{"formula": "tetragonal Nd10SiO4(AsO4)9", "sg": "I-4", "xc": "HSE06", "remark": "4f levels left out", "calculated energy band gap [eV]": 1.1}
{"formula": "cubic Nb3Ir4Al2Sb3", "sg": "P-43m", "xc": "r2SCAN+rVV10", "magnetic moment per atom [μB per atom]": 0.0}